Compound	Space group	System	Theory	Remark	Result
the reaction CH3C(CH2)CH3* → CH3C(CH2)CH2* + H* on Al-terminated θ-CuAl2(001)	-	-	harmonic transition-state theory on optB88-vdW//rev-vdW-DF2	the same calculation in rev-vdW-DF2 missed its lab check on barriers	log10(k1/s⁻¹), forward step, T = 200 °C 2.6; log10(k1/s⁻¹), forward step, T = 300 °C 4.6; log10(k1/s⁻¹), forward step, T = 400 °C 6.0; log10 of the reverse rate coefficient in s⁻¹ per surface site at 300 °C, for unit coverages of the reacting species 4.5; reactive sticking coefficient at 300 °C (log10) -4.1
α-GeTe	-	cobalt in an interstitial position (Co_i)	DD-RSH-CAM	-	dNN(Co–Te) at q = +2 2.73 Å; dNN(Co–Te) at q = +1 2.70 Å
Ta substituting for one Al atom in the top layer of Al/Ir-terminated IrAl(110)	-	-	RPBE on rescaled rev-vdW-DF2 geometries	the same calculation in rev-vdW-DF2 missed its lab check on pure metals	reaction energy ΔE for host + Ta(s) → Ta-substituted host + Al(s) 0.69 eV; segregation energy relative to the equivalent site 4.4 Å below the surface (negative if this site is favored) -0.53 eV
TiF* on TiSi2(131) (C54 phase, Si/Ti termination, cell with a < b < c)	-	-	rev-vdW-DF2	-	closest Ti(ads)–Si(surf) contact 2.47 Å; shortest Ti(adsorbate)–Ti(surface) bond length 2.77 Å; closest F(ads)–Ti(surf) contact 2.03 Å; Ti–F bond distance in the adsorbate 1.97 Å
gas-phase DI channel e⁻ + SOBr2 → 2e⁻ + SOBr⁺ + Br	-	-	ωB97M-V//ωB97X-D3(BJ)	not checked against measurements	thermochemical threshold Eth(0 K) 10.88 eV
wurtzite GaN	P63mc	interstitial H, charge +1	DFT (r2SCAN)	-	mean Bader charge on 2 Ga atoms at 4.3 Å from the defect centre 1.61 e; atoms-in-molecules (AIM) charge of one nitrogen atom 4.3 Å from the defect's center -1.66 e
the reaction MoNF2* → MoNF* + F* on Mo/N-terminated β-Mo2N(001)	-	-	optB88-vdW//rev-vdW-DF2	this method puts whole depositions too far uphill	reaction energy E_rxn, non-interacting separate adsorbates 0.02 eV
*CH3CH2C → *CH3CHC + *H on NiSi2(111) (Si-terminated)	-	-	r2SCAN+rVV10//rev-vdW-DF2	not checked against measurements	reaction energy E_rxn, non-interacting separate adsorbates -0.19 eV